First-principles data

PtNiSi2 (space group Pmc21) (+2.4% biaxial strain in the (010) plane, other dimensions held) was studied in CHGNet 0.3.0 (machine-learned potential), where its E(ε) − E(0) equals 12.38 meV per atom and its avg. in-plane stress (+ = tension) equals 5.994 GPa.
hexagonal Ga3 N8 V3 (space group #174) (uniaxial strain ε = +0.8% along [11-20]) was studied in PBEsol, where its E(ε) − E(0) equals 0.279 meV per atom and its σ (uniaxial, tension positive) equals 0.889 GPa.